Computed values

We ran the RPA on a reaction (on r2SCAN's orbitals) on tetragonal Ti₂MoTl in P4/mmm and found that its energy released by reactive uptake of H₂ in the random-phase approximation is 1.20 eV per molecule.
When tetragonal Nb₃Si₂ in P4/mbm is calculated with the RPA on a reaction (on r2SCAN's orbitals), the energy released by reactive uptake of H₂ in the random-phase approximation is 0.17 eV per molecule.
When tetragonal Nb₃Be₂ in P4/mbm is calculated with the RPA on a reaction (on r2SCAN's orbitals), the energy released by reactive uptake of H₂ in the random-phase approximation is 1.17 eV per molecule.